the aqueous cleavage of the Ge-Si bond of Ge(SiH3)(OH)2-SiH3 (a cluster model of SiGe) by water (helped by HF) (3 further explicit waters, etchant at 1 mol/L, direct path with no adduct) was studied in ωB97M-V/SMD//B3LYP-D4 (remark: this method missed its lab check), where its electronic energy of the reactant complex relative to the isolated reactants equals -46.5 kJ/mol, its electronic energy of the transition state relative to the separated reactants (Ge-O forms, Ge-Si breaks and H transfer) equals 107.1 kJ/mol and its ΔE_elec of the product complex vs. separated reactants equals -55.0 kJ/mol.
Within ωB97M-V/SMD//B3LYP-D4, Si–Si scission by aqueous HF/H3O⁺ in Si(SiH3)(OH)2-SiH3 (Si cluster model) (associative reaction path, 1 M etchant as a preformed complex, 3 added explicit waters) (remark: this method missed its lab check) is found to have an electronic energy of the reactant complex relative to the isolated reactants of -39.8 kJ/mol, an electronic energy of TS1 (Si–F bond formation and H transfer) relative to the separated reactants of 1.4 kJ/mol, an E_elec rel. to isolated reactants (INT, adduct) of -16.1 kJ/mol, an electronic energy of the second transition state relative to the separated reactants (Si-Si breaks and 2 H transfers) of 15.4 kJ/mol and a ΔE_elec of the product complex vs. separated reactants of -170.0 kJ/mol.
Within ωB97M-V/SMD//B3LYP-D4, the aqueous cleavage of the Si-O bond of Si(OCH3)2(CH2OC(O)(CH2CH2CH3))-OCH3 by acid hydrolysis with H3O⁺ (3 extra explicit H2O, [etchant] = 1 M, associative pathway) (remark: this method missed its lab check; probably too high, as the hydronium must stay beside the bond) is found to have an electronic energy of the reactant complex relative to the isolated reactants of -54.5 kJ/mol, an electronic energy of TS1 (Si–O bond formation and H transfer) relative to the separated reactants of -10.1 kJ/mol, an electronic energy of the first intermediate (adduct) relative to the separated reactants of -24.9 kJ/mol, an Eel(INT2, adduct) − Eel(separated reactants) of -24.5 kJ/mol, an electronic energy of TS2 (Si-O bond cleavage and H transfer) relative to the separated reactants of -12.1 kJ/mol and a ΔE_elec of the product complex vs. separated reactants of -49.0 kJ/mol.
Within ωB97M-V/SMD//B3LYP-D4, the aqueous cleavage of the Ga-O bond of Ga(OH)2(H2O)-OZn(OH)(H2O)2 (a cluster model of an oxide of In, Ga, Zn or Sn, such as IGZO or ITO) by HF2⁻ (extra explicit waters: 3, etchant: 1 M, path: new group binds to the metal first) (remark: this method missed its lab check; includes the metal's uptake of water; the metal may hold too few waters; forms with a further bridge, which can be much lower, were left out) is found to have an electronic energy of the reactant complex relative to the isolated reactants of -99.8 kJ/mol, an electronic energy change from the separated reactants to the first transition state (forming the Ga-F bond) of -88.1 kJ/mol, an electronic energy of the pre-cleavage intermediate bearing a new non-water ligand on the metal, referenced to the free reactants of -98.0 kJ/mol, an electronic energy change from the isolated reactants to transition state 2 (Ga-O bond dissociation) of -72.4 kJ/mol and a ΔE_elec of the product complex vs. separated reactants of -94.8 kJ/mol.
the Si-N cleavage reaction in silicon nitride wet etching by aqueous OH⁻ (model cluster Si(NHSiH3)2F-NHSiH3) (3 extra explicit H2O, [etchant] = 1 M, associative pathway) was studied in ωB97M-V/SMD//B3LYP-D4 (remark: this method missed its lab check), where its electronic energy of the reactant complex relative to the isolated reactants equals -30.9 kJ/mol, its electronic energy of TS1 (Si–O bond formation and H transfer) relative to the separated reactants equals -20.8 kJ/mol, its electronic energy of the first intermediate (adduct) relative to the separated reactants equals -99.0 kJ/mol, its electronic energy of the second saddle point (H transfer) relative to the separated-reactant asymptote equals -56.6 kJ/mol, its Eel(INT2, adduct) − Eel(separated reactants) equals -60.4 kJ/mol and its ΔEel(TS3, Si–N cleavage + H transfer) vs. separated reactants equals -50.7 kJ/mol.
acid hydrolysis of the Ga–P bond in the GaP cluster model Ga(OH)2(H2O)-PH2 by aqueous H3O⁺ (4 extra explicit H2O, [etchant] = 1 M, hydrolysis pathway) was studied in ωB97M-V/SMD//B3LYP-D4 (remark: this method missed its lab check; includes the metal's uptake of water; the metal may hold too few waters), where its electronic energy of the reactant complex relative to the isolated reactants equals -96.1 kJ/mol, its electronic energy of the first transition state relative to the separated reactants (H transfer) equals -16.1 kJ/mol, its electronic energy of the intermediate relative to the separated reactants (with the bond whole and no new group other than water on the metal) equals -57.3 kJ/mol, its electronic energy change from the isolated reactants to transition state 2 (Ga-P bond dissociation) equals -66.7 kJ/mol and its ΔE_elec of the product complex vs. separated reactants equals -71.2 kJ/mol.
the reaction of the OH⁻ anion with Si(OH)3–N(CH3)2 (model compound for SiCN) that cleaves the Si–N linkage in water (3 extra explicit H2O, [etchant] = 1 M, associative pathway) was studied in ωB97M-V/SMD//B3LYP-D4 (remark: this method missed its lab check), where its electronic energy of the reactant complex relative to the isolated reactants equals -85.9 kJ/mol, its electronic energy of TS1 (Si–O bond formation and 2 H transfers) relative to the separated reactants equals -43.8 kJ/mol, its E_elec rel. to isolated reactants (INT, adduct) equals -94.4 kJ/mol, its electronic energy change from the isolated reactants to transition state 2 (Si-N bond dissociation) equals -90.4 kJ/mol and its ΔE_elec of the product complex vs. separated reactants equals -131.5 kJ/mol.
Si-Si bond cleavage in SiH(OSiH3)2-SiH3 (a cluster model of the native oxide on silicon) by OH⁻ in aqueous solution (3 extra explicit H2O, [etchant] = 1 M, associative pathway) was studied in ωB97M-V/SMD//B3LYP-D4 (remark: this method missed its lab check), where its electronic energy of the reactant complex relative to the isolated reactants equals -24.5 kJ/mol, its electronic energy of TS1 (Si–O bond formation and H transfer) relative to the separated reactants equals -27.7 kJ/mol, its electronic energy of the first intermediate (adduct) relative to the separated reactants equals -85.5 kJ/mol, its TS2 electronic energy referenced to the free reactants (Si-Si bond-breaking step) equals -66.6 kJ/mol, its INT2 electronic energy relative to infinitely separated reactants (bond broken, new substituent on the central atom) equals -94.8 kJ/mol and its TS3 electronic energy (H transfer, vs. free reactants) equals -81.3 kJ/mol.
the aqueous cleavage of the Ge-O bond of GeCl3-OGeH3 (a cluster model of GeO2) by H2O2 (keeping its O-O bond) (3 further explicit waters, etchant at 1 mol/L, associative path) was studied in ωB97M-V/SMD//B3LYP-D4 (remark: this method missed its lab check), where its electronic energy of the reactant complex relative to the isolated reactants equals -26.8 kJ/mol, its electronic energy change from the separated reactants to the first transition state (forming the Ge-O bond) equals -19.0 kJ/mol, its electronic energy of the first intermediate (adduct) relative to the separated reactants equals -37.3 kJ/mol, its electronic energy of the second saddle point (H transfer) relative to the separated-reactant asymptote equals -15.7 kJ/mol, its Eel(INT2, adduct) − Eel(separated reactants) equals -30.2 kJ/mol and its TS3 electronic energy (H transfer, vs. free reactants) equals -17.9 kJ/mol.
Within ωB97M-V/SMD//B3LYP-D4, Hf-O cleavage by aqueous acetic acid in a Hf(OH)3-OHf(OH)3 cluster representing HfO2 (extra explicit waters: 3, etchant: 1 M, path: new group binds to the metal first) (remark: this method missed its lab check; includes the metal's uptake of water; the metal may hold too few waters; forms with a further bridge, which can be much lower, were left out) is found to have an electronic energy of the reactant complex relative to the isolated reactants of -164.8 kJ/mol, an electronic energy change from the separated reactants to the first transition state (forming the Hf-O bond) of -155.0 kJ/mol, an electronic energy of the first intermediate (bond intact, new non-water ligand on the metal) relative to the separated reactants of -207.1 kJ/mol, an electronic energy of the second saddle point (H transfer) relative to the separated-reactant asymptote of -171.0 kJ/mol, an IM2 electronic energy vs. isolated reactants (non-water ligand added to metal, target bond unbroken) of -168.4 kJ/mol and an electronic energy of TS3 (Hf-O bond cleavage) relative to the separated reactants of -162.5 kJ/mol.
the aqueous cleavage of the Ga-O bond of Ga(OH)2(H2O)-OSn(OH)3 (a cluster model of an oxide of In, Ga, Zn or Sn, such as IGZO or ITO) by HCl (3 further explicit waters, etchant at 1 mol/L, its parts already together, a path on which the metal first binds the new group) was studied in ωB97M-V/SMD//B3LYP-D4 (remark: this method missed its lab check; includes the metal's uptake of water; the metal may hold too few waters; forms with a further bridge, which can be much lower, were left out), where its electronic energy of the reactant complex relative to the isolated reactants equals -172.7 kJ/mol, its electronic energy of TS1 (Ga–Cl bond formation and H transfer) relative to the separated reactants equals -145.0 kJ/mol, its electronic energy of the pre-cleavage intermediate bearing a new non-water ligand on the metal, referenced to the free reactants equals -182.5 kJ/mol and its ΔE_elec of the product complex vs. separated reactants equals -166.3 kJ/mol.
Within ωB97M-V/SMD//B3LYP-D4, neutral Al–N bond hydrolysis in Al(OH)2(H2O)–NHAl(OH)2(H2O) (AlN cluster model) in water (extra explicit H2O: 3, medium: pure water, reaction: hydrolysis) (remark: this method missed its lab check; includes the metal's uptake of water; the metal may hold too few waters; forms with a further bridge, which can be much lower, were left out) is found to have an electronic energy of the reactant complex relative to the isolated reactants of -77.1 kJ/mol, a relative electronic energy of the Al–N cleavage transition state (separated reactants as zero) of -13.0 kJ/mol and a ΔE_elec of the product complex vs. separated reactants of -105.9 kJ/mol.
the reaction in water in which HF, acting with acetic acid, cleaves the Ge–Si bond of a GeH2(SiH3)-SiH3 cluster used to model SiGe (adduct-free direct pathway, 1 M etchant as a preformed complex, 3 added explicit waters) was studied in ωB97M-V/SMD//B3LYP-D4 (remark: this method missed its lab check), where its electronic energy of the reactant complex relative to the isolated reactants equals -28.6 kJ/mol, its electronic energy of the transition state relative to the separated reactants (Ge-F forms, Ge-Si breaks and 4 H transfers) equals 124.8 kJ/mol and its ΔE_elec of the product complex vs. separated reactants equals -36.9 kJ/mol.
the aqueous cleavage of the Ge-H bond of GeH(GeH3)2-H (a cluster model of germanium) by water (helped by F⁻) (3 extra explicit H2O, [etchant] = 1 M, direct route, no adduct) was studied in ωB97M-V/SMD//B3LYP-D4 (remark: this method missed its lab check), where its electronic energy of the reactant complex relative to the isolated reactants equals -27.1 kJ/mol, its electronic energy of the transition state relative to the separated reactants (Ge-O forms, Ge-H breaks and H transfer) equals 118.0 kJ/mol and its ΔE_elec of the product complex vs. separated reactants equals -2.8 kJ/mol.
Si–N bond cleavage in Si(OH)3-NH2 (silicon nitride cluster model) via acid hydrolysis with aqueous H3O⁺ (6 extra explicit H2O, [etchant] = 1 M, associative pathway) was studied in ωB97M-V/SMD//B3LYP-D4 (remark: this method missed its lab check), where its electronic energy of the reactant complex relative to the isolated reactants equals -90.3 kJ/mol, its electronic energy change from the separated reactants to the first transition state (forming the Si-O bond) equals -69.0 kJ/mol, its electronic energy of the first intermediate (adduct) relative to the separated reactants equals -96.1 kJ/mol, its electronic energy of the second saddle point (H transfer) relative to the separated-reactant asymptote equals -87.6 kJ/mol, its Eel(INT2, adduct) − Eel(separated reactants) equals -93.6 kJ/mol and its electronic energy of TS3 (Si-N bond cleavage) relative to the separated reactants equals -67.7 kJ/mol.
Within ωB97M-V/SMD//B3LYP-D4, the aqueous oxidation of the In-As bond of In(OH)2(H2O)-AsH2 (a cluster model of InAs) by H2O2 (3 further explicit waters, etchant at 1 mol/L, multistep oxidation) (remark: this method missed its lab check; includes the metal's uptake of water; the metal may hold too few waters) is found to have an electronic energy of the reactant complex relative to the isolated reactants of -77.3 kJ/mol, an electronic energy of the first intermediate relative to the separated reactants (with the bond whole and no new group other than water on the metal after the oxidant has split) of -317.2 kJ/mol, an electronic energy of the second transition state (2 hydrogen transfers) with respect to the isolated reactants of -295.3 kJ/mol, an electronic energy of the second intermediate relative to the separated reactants (with the bond whole and no new group other than water on the metal after the oxidant has split) of -328.7 kJ/mol, an electronic energy of TS3 (In-As bond cleavage) relative to the separated reactants of -310.9 kJ/mol and a ΔE_elec of the product complex vs. separated reactants of -343.7 kJ/mol.